DFT results

Compound  System  Functional  Remark  Result
the transition state of the gas-phase protolysis SiH(N(CH3)2)3 + N2H4 → Si(N(CH3)2)3(NHNH2) + H2  singlet path  ωB97X-D3(BJ)  -  forming H–H bond length 1.15 Å; Mayer bond index of the incipient H–H bond 0.41
α-cristobalite SiO2(101) with 4.9 single silanols per nm²  band of the bend of OH bonded to Si (mixed with the Si-O stretch of OH bonded to Si; the 3rd highest in wavenumber of 3 such; 2 modes per cell) at the reacting site before the step Sn-O-H* + HfCl4 → Sn-O-HfCl3* + HCl (earlier: SnCl4 binds at O-H and loses Cl as HCl, then H2O replaces the grafted group's Cl with OH, releasing HCl (three times)), 1.6 nm² cell  r2SCAN+rVV10  not checked against measurements  IR band intensity per simulation cell (electric field along the surface normal) 29 km/mol